Calculated properties

According to r2SCAN+rVV10//rev-vdW-DF2, the reaction acac* + HCOOH* → Hacac* + HCOO* on Mo(110) (Hacac: acetylacetone (enol), acac: acetylacetonate) (remark: the same calculation in rev-vdW-DF2 missed its lab check) has an activation barrier with respect to the separately adsorbed reactants of 0.50 eV.
At the r2SCAN+rVV10//rev-vdW-DF2 level, *CH₃CHC(O)CHCCHCHCH + *O → *CH₃CHC(O)CHCCHCHC + *OH on Ru(0001) (remark: the same calculation in rev-vdW-DF2 missed its lab check) shows an activation barrier with respect to the separately adsorbed reactants of 1.57 eV.